DFT results

Compound & Space group & Method & G [GPa] & Modulus of elasticity in tension [GPa] & Poisson's ratio ν & ρ [g/cm3] & Bulk modulus −V(∂P/∂V) [GPa] & Universal anisotropic index \\
\hline
La3Se2S & Immm & r²SCAN+rVV10 & 36.8 & 95.5 & 0.30 & 6.19 & 79.2 & 3.3 \\
BaYCo4P4 & P4/mmm & r2SCAN meta-GGA & 70.4 & 173 & 0.23 & 6.12 & 104 & 0.44 \\
ScRh2PdB & P4/mmm & r2SCAN meta-GGA & 88.2 & 231 & 0.31 & 8.76 & 200 & 0.65 \\
Cu4Zn3Al & I4/mmm & r2SCAN meta-GGA & 47.4 & 127 & 0.34 & 7.90 & 135 & 8.1 \\
Sc4RuRh2 & R-3m & r2SCAN meta-GGA & 36.3 & 98.6 & 0.36 & 6.22 & 115 & 1.7 \\
FeRh3Al2 & P4/mmm & r2SCAN meta-GGA & 106 & 273 & 0.29 & 8.73 & 216 & 0.20 \\
Nb4InC2As & P-6m2 & r2SCAN meta-GGA & 104 & 261 & 0.26 & 8.03 & 182 & 0.45 \\
SrNiZn2 & R-3m & r2SCAN meta-GGA & 24.2 & 63.9 & 0.32 & 5.55 & 57.2 & 2.9 \\
BaPt5Si2 & Immm & r2SCAN meta-GGA & 59.2 & 155 & 0.31 & 13.7 & 129 & 0.57 \\
Ba6Pt2Zn & P-31m & r2SCAN meta-GGA & 8.5 & 22.0 & 0.29 & 5.04 & 17.8 & 0.12 \\
CsH2F3 & P212121 & r2SCAN meta-GGA & 3.9 & 10.4 & 0.34 & 3.35 & 8.2 & 1.4 \\
Mg3TiPt4 & P4/mmm & r2SCAN meta-GGA & 66.1 & 172 & 0.30 & 12.1 & 145 & 0.73 \\